Calculated properties

Task: estimate the harmonic transition-state theory on rev-vdW-DF2 result for the reaction Ru(dmpd)2* → Ru(CH3C(CH2)CHC(CH2)CH2)(dmpd)* + H* on Ru(10-15) precovered with 11.8 H per nm² (1.69 nm² cell, dmpd: 2,4-dimethylpentadienyl) (remark: this method missed its lab check on clean surfaces' barriers; may be too fast, as any rise to the separated fragments isn't counted).
Answer: log10 γ (reaction probability per gas-phase collision with the surface, no blocking by the layer, 300 °C) 0.0